| Compound | Space group | System | Theory | Remark | Substitution energy [eV] |
|---|---|---|---|---|---|
| KHS (potassium hydrosulfide) | R3m, No. 160 | Sr dopant on a K site (SrK), 1 in 12 | MACE-MPA-0 (machine-learned potential) | - | -1.56 |
| Al7P2As3Sb2 | R3m | Si substituting for P (site 2 of 2), 1 in 8 | vdW-DF-cx | doubtful: it includes the strain energy of another functional's geometry | 1.58 |